First-principles data

According to DFT-PBEsol, scandium aluminate in I4/mcm, #140 has a density ρ of 4.267 g/cm³, a mean nearest-neighbour distance of 1.909 Å, a cell parameter a of 5.105 Å, a lattice parameter c of 7.164 Å and an average Sc-site bond length (8 nearest neighbors) of 2.367 Å. As measured, ScAlO3 (perovskite, Pnma) has a density of 4.28 g/cm³. According to DFT-PBE, SiO2 in P6222 has an electron effective mass m* of 0.51 mₑ. In experiments on SiO2 (amorphous), the electron mass is 0.5 m_e (film, tunnelling effective mass, thermally grown thin oxide, Fowler-Nordheim tunnelling). According to PET-OMAD-S (machine-learned potential), WTi4C5 in R-3m, #166 (+3% isotropic strain within the (10-10) plane) has an E(ε) − E(0) of 27.47 meV atom⁻¹ and an avg. in-plane stress (+ = tension) of 14.26 GPa. At the DFT-PBEsol level, Pb2SnHfO6 in P4mm, #99 shows a density ρ of 9.662 g/cm³, a mean nearest-neighbour distance of 2.140 Å, a cell parameter a of 5.776 Å, a lattice parameter c of 4.160 Å and a minimum nearest-neighbour distance for Pb of 2.592 Å. According to DFT (LDA), ordered AlSe0.75S0.25 in P3m1, #156 has a calculated minimum direct energy gap of 1.935 eV. According to DFT-PBE, alpha-soda ash (+4.5% biaxial (0001) strain at constant perpendicular cell length) has an E(ε) − E(0) of 19.13 meV atom⁻¹ and an avg. in-plane stress (+ = tension) of 5.026 GPa. At the r²SCAN+D3(BJ) level, arsenic(III) chloride in P212121, #19 shows an electron effective mass m* of 1.06 mₑ. At the DFT-r2SCAN level, Na2ZnCoF7 in Ima2, #46 shows a max. atomic spin moment m_s of 3.230 Bohr magnetons. According to CHGNet 0.3.0 (machine-learned potential), α-Ti3C2Si (+1.5% isotropic strain within the (0001) plane) has an E(ε) − E(0) of 4.264 meV atom⁻¹ and an avg. in-plane stress (+ = tension) of 3.485 GPa. At the DFT-PBEsol level, InBSb2 in R3m (at 1.5 GPa) shows a density of electronic states g(E) within roughly 0.2 eV on either side of the Fermi level of 0.243 states/eV per atom. According to MACE-MPA-0 (machine-learned potential), HfTaMoC3 in P-3m1 (at 15 GPa) has a cell volume per atom of 11.0 Å³ per atom. At the PBE0 level, SrCu2S2 in I4/mmm, #139 (in the unit cell of BaCu2S2) shows a calculated energy gap of 2.55 eV. At the PW91 level, ordered BaPd2P0.5Sb1.5 in P4mm, #99 (remark: doubtful: it includes the strain energy of another functional's geometry) shows a ΔE_f of -0.71 eV/atom. At the PBE+U level, a sheet of CdNi2Br6 shows a max. atomic spin moment m_s of 1.595 Bohr magnetons. At the PBE+D3(BJ) level, ZrSn4S8Se2 in P3m1 (+0.5% biaxial strain in the (0001) plane) shows a lattice strain Δd/d_0 of the (0001) planes of -0.402 %. According to PET-OMat-S (machine-learned potential), ZrVC2 in C2/m, #12 (under uniaxial strain of -1.6% in the [100] direction) has an E(ε) − E(0) of 3.068 meV atom⁻¹ and a tension-positive uniaxial stress of -5.567 GPa.